{"compound": "ordered Si0.5Ge0.25Sn0.25", "space_group": "P-4m2", "system": "(001)-plane biaxial strain: +2%, cell clamped out of plane", "method": "WC", "elastic strain energy [meV per atom]": 9.278, "mean in-plane normal stress in the tension-positive convention [GPa]": 2.858}
{"compound": "AlB2N2P", "space_group": "P3m1", "system": "-0.75% (0001) biaxial strain", "method": "PBEsol", "elastic strain energy [meV per atom]": 1.596, "mean in-plane normal stress in the tension-positive convention [GPa]": -3.670}